| Compound | Space group | Method | Modulus of rigidity [GPa] | Modulus of elasticity in tension [GPa] |
|---|---|---|---|---|
| La5Pt2O12 | No. 12 | r2SCAN | 53 | 140 |